Computed values

ordered FeTe<sub>0.25</sub>Se<sub>0.75</sub>S (space group No. 8) / PBEsol / energy of mixing from FeSeS and FeTeS in the P2/m structure: 12.95 meV/atom